Calculations on a C atom (in C4H12NO3Si; bonded to 3 H and C; C-C 1.51 Å) of the adsorbed product of the step O-SiH2(NEt2)* + O3 → O-SiH2(NEtCHMe-OOOH)* (earlier: SiH2(NEt2)2 binds at O-H and loses NEt2 as HNEt2) on α-cristobalite SiO2(101) with 4.9 single silanols per nm² (coverage 0.61 per nm²) with PBEsol ΔSCF on r2SCAN+rVV10 geometries (remark: its lab check passed, but had no case like this; the product may have lower forms) yield a C 1s binding energy (referenced to the vacuum level of the adsorbate-free surface, calibrated to one measured line) of 290.81 eV.

With HSE06 ΔSCF on r2SCAN+rVV10 geometries, we obtain for a C atom (in C2H5; bonded to 3 H and C) of reacted ZnEt2 (split into C2H5Zn (on O) and C2H5 (on Al)) on bare amorphous Al2O3 substrate (coverage 0.90 per nm²) (remark: its lab check passed, but had no case like this; one small patch, and a learned potential made the glass; other products may be lower) a C 1s binding energy (referenced to the vacuum level of the adsorbate-free surface, calibrated to one measured line) of 290.12 eV.

Calculations on a C atom (in CH3Cl2Si; bonded to 3 H and Si) of reacted SiMeCl3 (split into CH3Cl2Si (on Hf and O) and Cl (on Hf)) on bare m-HfO2(-111) surface (coverage 0.76 per nm²) with PBEsol ΔSCF on r2SCAN+rVV10 geometries (remark: its lab check passed, but had no case like this; other products may be lower) yield a C 1s binding energy (referenced to the vacuum level of the adsorbate-free surface, calibrated to one measured line) of 290.17 eV.

With PBEsol ΔSCF on r2SCAN+rVV10 geometries, we obtain for a C atom (in C2H4; bonded to 2 H and C, and to Cu of the surface; one of 2 alike) of the adsorbed product of the step Et* → CH2=CH2* + H* (earlier: Et is adsorbed alone) on bare Cu(111) (coverage 1.14 per nm²) (remark: the product may have lower forms) a C 1s binding energy (referenced to the Fermi level, calibrated to one measured line) of 284.04 eV.